Calculated properties

At the r2SCAN with spin–orbit coupling level, GeInSe3 (space group P-31m) (remark: The undoped crystal's own electrons and holes change the coefficient by 10 μV/K or more up to 10¹⁸ per cm³ at 900 K, and the second set's often at heavier doping and lower temperature too. Those values hang on the gap, and on giving electrons and holes the same relaxation time. r2SCAN usually makes a gap too narrow. HSE06 gives these bands a gap of 1.38 eV) shows an undoped conductivity σ along lattice vector a divided by scattering time τ at 600 K of 0.00033 ×10¹⁸ per Ω m s, an undoped conductivity σ along lattice vector a divided by scattering time τ at 900 K of 0.017 ×10¹⁸ per Ω m s, a conductivity-to-relaxation-time ratio (undoped, c direction, 600 K) of 0.00026 ×10¹⁸ per Ω m s and a conductivity-to-relaxation-time ratio (undoped, c direction, 900 K) of 0.013 ×10¹⁸ per Ω m s.
According to DFT (r2SCAN), As4Si2Sn (space group P-42m) (evaluated at temperature T = 600 K) has a median free path ℓ of the phonons that carry heat of 37 nm, a median group velocity of heat-carrying phonons of 2.2 km s⁻¹ and a median relaxation time τ of the heat carriers of 16 ps.